Calculated properties

1. MgSc3In (Cmcm, orthorhombic): LDA (VWN) density of states within about 0.2 eV of the Fermi level 1.274 states/eV per atom
2. Sc3Pt2Ga3 (P-62m, hexagonal), (10-10) slab, 12.2 Å thick layer: DFT-PBEsol work function 3.7 eV
3. BaIrSnGe (P4/nmm, tetragonal), (100) slab, 4.2 Å thick layer: DFT-HSE06 (remark: doubtful) density of states within about 0.2 eV of the Fermi level 0.342 states/eV per atom
4. LiHg2AlSe4 (I-4, tetragonal): DFT-r2SCAN lattice constant a 5.905 Å, lattice constant c 11.91 Å
5. CdCN2 (R-3m, rhombohedral), (11-20) slab, 15.9 Å thick layer: DFT-PBEsol electron affinity 2.8 eV
6. MgAuP (P3m1, trigonal), neutral vacancy on the P sublattice (7-fold site), relative to the pure elements, supercell of 24 atoms: PBEsol+D3(BJ) (remark: doubtful: it includes the strain energy of another functional's geometry) defect formation energy 2.0 eV
7. TiMoNi4Si9 (Cm, monoclinic): DFT-r2SCAN lattice constant a 6.545 Å, lattice constant b 3.779 Å, lattice constant c 17.04 Å
8. rock-salt InSe (Fm-3m), Ca substituting for In, 1 in 16: PET-OMAD-S (machine-learned potential) substitution energy -2.8 eV